Calculated properties

[vdW-DF2] SrAu2GaSn in I-4m2 (remark: doubtful: it relaxed to a cell whose proportions differ from the given one's by over 8%): average DOS within approximately ±0.2 eV of the Fermi level = 0.554 states/eV per atom
[GGA-PBEsol] tetragonal NbZn2Al in P4/mmm: atomic volume = 14.8 Å3/atom